{"formula": "K₂PbMnV₂O₈", "sg": "P3̄m1", "case": "on the lattice of K2BaMnV2O8", "xc": "hybrid DFT (HSE06)", "net spin moment [Bohr magnetons per atom]": 0.4}
{"formula": "InAl₃P₂SbAs", "sg": "Cm", "xc": "DFT (r2SCAN)", "directionally averaged hole effective mass (harmonic mean) [m_e]": 0.256}